DFT results

compound  symmetry  method  remark  energy of mixing ΔE_mix (reference states: FePd2Cu and FePd2Pt, both in space group I4/mmm) [meV atom⁻¹]
Fe2Pd4CuPt  Cmmm  optB86b-vdW  doubtful: it includes the strain energy of another functional's geometry  4.683